Computed values

Crystal; System; Method; Remark; Base-10 logarithm of the reaction rate in s⁻¹ per unoccupied site, starting from the gaseous reactant at 1 Torr and 25 °C; Base-10 logarithm of the reaction rate in s⁻¹ per unoccupied site, starting from the gaseous reactant at 1 Torr and 250 °C; Base-10 logarithm of the reaction rate in s⁻¹ per unoccupied site, starting from the gaseous reactant at 1 Torr and 600 °C; log10 of the rate constant in s⁻¹ for reaction from the adsorbed state at 25 °C; log10 of the rate constant in s⁻¹ for reaction from the adsorbed state at 250 °C; log10 of the rate constant in s⁻¹ for reaction from the adsorbed state at 600 °C
(111)-oriented silicon in which every top surface atom carries one H atom; etch step (*Si)Si(OH)3 + HCl(g) → *SiH + SiCl(OH)3(g) (HCl breaking the last Si-Si back bond), 1.15 nm² cell; transition-state theory on HSE06-D3(BJ)//r2SCAN+rVV10 with a CCSD(T) cluster correction; r2SCAN+rVV10 missed its lab check on barriers; -19.1; -10.2; -5.4; -14.4; -3.4; 2.4